Simulation summary

TaON (C2/m) by r²SCAN+rVV10 -> work of adhesion to Ag(001) (r2SCAN+rVV10) 0.74 J/m^2, interface energy with Ag(001) (r2SCAN+rVV10) 1.72 J/m^2, wetting ratio Wad/2γ with Ag(001) (r²SCAN+rVV10) 0.29